First-principles data

crystal & space group & theory & real part of the refractive index & linear birefringence \\
\hline
Li2FeSiO4 & Pmn21 & HSE06, on the structure from r2SCAN+U, of the electrons alone, at long wavelengths & 1.707 & 0.040 \\
Li2Tl2GeTe4 & Fmm2 & r2SCAN, of the electrons alone, at long wavelengths & 3.165 & 0.188 \\